| compound | space group | functional | result |
|---|---|---|---|
| Zn2In3Ga4 | C2/m | DFT-r2SCAN | partial DOS of Zn 3d states at E$_F$ per eV and Zn atom 0.011; partial DOS of In 5s states at E$_F$ per eV and In atom 0.15; partial DOS of In 5p states at E$_F$ per eV and In atom 0.27; partial DOS of Ga 4s states at E$_F$ per eV and Ga atom 0.079; partial DOS of Ga 4p states at E$_F$ per eV and Ga atom 0.34 |
| hexagonal BaY$_4$Si$_3$O$_{13}$ | P6$_3$, #173 | DFT-r2SCAN | CBM effective mass 1.90 m_e |